Simulation summary

crystal	system	functional	remark	result
model native oxide of Mo: a-MoO3, 4.1 OH nm⁻²	reaction MoCl5 → MoCl4* + Cl* at a full inhibitor layer of bis(dimethylamino)dimethylsilane (bound by SiMe2(NMe2)2 + H* → SiC4H12N* + C2H7N; 2.0 per nm²), 1.46 nm² supercell, gas pressure 10 Pa	transition-state theory on HSE06-D3(BJ)//r2SCAN+rVV10	not checked against measurements; a product has no bond to the surface, and might desorb; a structure isn't fully relaxed; a surface atom is drawn up, over an unknown barrier; an unconfirmed saddle; its electronic state is in doubt; one patch of a glass that a learned potential made; the product can fall back, so it assumes a further step that takes 1 s; with estimated vibrations	log10 of the net rate per site in s⁻¹ at 250 °C, ignoring competing reactions -2.7; log10 of the net rate per site in s⁻¹ at 400 °C, ignoring competing reactions -5.3; log10 of the net rate per site in s⁻¹ at 550 °C, ignoring competing reactions -7.0
hydroxylated m-ZrO2(-111) with 4.5 bridging OH/nm²	reaction Ru(tmm)(CO)3 → Ru(tmm)(CO)2* + CO (Ru(tmm)(CO)3 = tricarbonyl(trimethylenemethane)ruthenium) at a full inhibitor layer of ethanol (bound by EtOH + OH* → C2H5O* + H2O; 4.5 per nm²), 1.33 nm² supercell, gas pressure 10 Pa	transition-state theory on rev-vdW-DF2//r2SCAN+rVV10	not checked against measurements; a higher saddle may lie on the way; from a constrained structure, not a true saddle; other bonds change too; the constraint may raise the top; with estimated vibrations	log10 of the net rate per site in s⁻¹ at 150 °C, ignoring competing reactions -38.4; log10 of the net rate per site in s⁻¹ at 250 °C, ignoring competing reactions -31.2; log10 of the net rate per site in s⁻¹ at 350 °C, ignoring competing reactions -26.3